Simulation summary

[HSE06 on r2SCAN geometries] low-density a-InGaZnO4 (ρ = 5.53 g/cm³), Ga atom (bonded to 4 O; 4.00 Å from the defect) at an O vacancy holding two H (charge 0; as two H on metals; the missing O was bonded to 2 In and 1 Zn; nearest metals In at 2.0 Å, Zn at 2.1 Å, In at 2.1 Å, Zn at 3.6 Å and Zn at 3.6 Å) (remark: such values missed their lab check; a learned potential made the glass): C_Q (e²qQ/h) of ⁷¹Ga = 11.7 MHz